First-principles data

hydroxylated m-HfO2(001) slab carrying 7.6 bridging OH groups per square nanometre, reaction O-H* + O-SiH2(NEt2)* → (O)2SiH2* + HNEt2 (later ligand exchange; following O-H* + SiH2(NEt2)2 → O-SiH2(NEt2)* + HNEt2; the grafted Si is bonded to one O of the surface), 1.06 nm² cell by r2SCAN+rVV10 -> length of the new silicon–oxygen bond in the reaction product 1.68 Å
(101) surface of α-cristobalite SiO2 with 4.9 Q³ silanols per nm², reaction O-SiHCl2* + H2O → O-SiCl2(OH)* + H2 (co-reactant's ligand exchange; following O-H* + SiHCl3 → O-SiHCl2* + HCl; the grafted Si is bonded to one O of the surface), 1.63 nm² cell by r2SCAN+rVV10 -> length of the new silicon–oxygen bond in the reaction product 1.62 Å, length of the new hydrogen–oxygen bond in the reaction product 0.97 Å